Q: What does DFT-r2SCAN give for Ca₃Sr₂Ba₂ (100) (P1̄) (7.7-Å-thick slab)?
A: The work function Φ is 2.49 eV.